Calculated properties

1. bare Ru(0001) surface, full inhibitor layer of (diethylamino)trimethylsilane (bound by SiMe3(NEt2) → SiC7H18N* + ½ H2), 1.57 nm² slab cell, inhibitor loading 1.9 molecules/nm²: r2SCAN+rVV10 average carbon–ruthenium distance for the bonds that attach the adsorbate to the surface 2.31 Å, average nitrogen–ruthenium distance for the bonds that attach the adsorbate to the surface 2.38 Å, mean Q_Bader of a molecule's largest adsorbed fragment -0.39 e, change in the surface-normal dipole moment per cell compared with the uninhibited surface, positive if its positive end is on the vacuum side 1.65 e Å